| Crystal | Space group | Functional | Bulk modulus B0 [GPa] | measured |
|---|---|---|---|---|
| SrNi3 | P6_3/mmc | r²SCAN | 78 | - |
| wakefieldite (YVO4) | - | r2SCAN+U | 139 | bulk modulus = 138 GPa |